Simulation summary

- 4H-SiC (P63mc), interstitial Si, 4H polytype, charge -2, C1 symmetry: PBEsol at r²SCAN's lattice (remark: further local modes may be missing) mean separation of the defect's silicon atom from 2 neighbouring carbon atoms 1.861 Å